Computed values

| formula | space group | case | method | remark | result |
|---|---|---|---|---|---|
| 4H-SiC | - | mercury substituting for silicon, Si_h site, net magnetic moment 3 μB when the charge is +1 and 2 μB when it is 0 | HISS + one-dimensional multiphonon theory with HSE06 coupling | other routes probably dominate; such values missed their lab check badly, and real capture can be far faster | hole trapping cross-section at room temperature, direct multiphonon mechanism, trap charge 0 before capture 2.8e-19 cm² |
| monoclinic HfO2 | P21/c | Al on Hf's site next to interstitial H, net spin 1 μB at charge -1 and 0 μB at charge -2, in a metastable form at charge -1 | r²SCAN + one-dimensional multiphonon theory with HSE06 coupling | one charge is never the lowest (negative U); it has rearranged away from the named sites; one vibration describes it poorly; depends on where the coupling is taken; such values missed their lab check badly, and real capture can be far faster | direct nonradiative multiphonon electron capture cross section at room temperature, initial charge state -1 6.6e-20 cm² |
| InGaZnO4 | P2/m | gold substituting for gallium, ordered-cation model, N↑ − N↓ equivalent to 0 μB at q = 0 and 1 μB at q = -1 | HISS + one-dimensional multiphonon theory with HSE06 coupling | other routes probably dominate; such values missed their lab check badly, and real capture can be far faster | hole trapping cross-section at room temperature, direct multiphonon mechanism, trap charge -1 before capture 7.4e-23 cm² |
| β-Si3N4 | P63/m | manganese substituting for silicon, μ_tot(q = +1) = 2 μB, μ_tot(q = 0) = 3 μB | HISS + one-dimensional multiphonon theory with HSE06 coupling | such values missed their lab check badly, and real capture can be far faster | hole trapping cross-section at room temperature, direct multiphonon mechanism, trap charge 0 before capture 5.7e-15 cm² |
| wurtzite GaN | P63mc | Nb on Ga's site, net spin 0 μB at charge +2 and 1 μB at charge +1 | HSE06 + one-dimensional multiphonon theory | from an extrapolated curve; other routes probably dominate; such values missed their lab check badly, and real capture can be far faster | direct nonradiative multiphonon electron capture cross section at room temperature, initial charge state +2 3.6e-17 cm²; direct nonradiative multiphonon electron capture cross section at T = 150 K, initial charge state +2 6.9e-17 cm²; direct nonradiative multiphonon electron capture cross section at T = 450 K, initial charge state +2 2.4e-17 cm²; nonradiative electron capture coefficient at room temperature, direct multiphonon emission, for a center initially in charge state +2 9.3e-10 cm³/s; activation energy of the electron capture cross-section near 300 K, charge state +2 -0.02 eV |
| diamond cubic Si | - | palladium on a lattice site, μ_tot(q = +1) = 1 μB, μ_tot(q = 0) = 0 μB | HSE06 + one-dimensional multiphonon theory | the spin is unsure; the carrier changes its orbital on the way; from an extrapolated curve; such values missed their lab check badly, and real capture can be far faster | hole trapping cross-section at room temperature, direct multiphonon mechanism, trap charge 0 before capture 3.3e-15 cm²; hole trapping cross-section at 150 K, direct multiphonon mechanism, trap charge 0 before capture 1.7e-15 cm²; hole trapping cross-section at 450 K, direct multiphonon mechanism, trap charge 0 before capture 4.2e-15 cm²; hole capture coefficient Cp at room temperature by direct multiphonon capture, initial charge state 0 5.2e-08 cm³/s; thermal activation energy of σp near 300 K, hole capture by the defect in charge state 0 0.02 eV |